DFT results

Crystal & Space group & Method & Remark & Alloy formation enthalpy from the P63/mmc parent compounds BaNiO3 and SrNiO3 [meV atom⁻¹] \\
\hline
BaSrNi2O6 & #187 & TM & doubtful: the cell and its end members may not have kept one structure & 11.12 \\